Cu3MnO4 (Fmmm) / r²SCAN / mean nearest-neighbour (NN) distance of manganese for a coordination number of 4 1.902 Å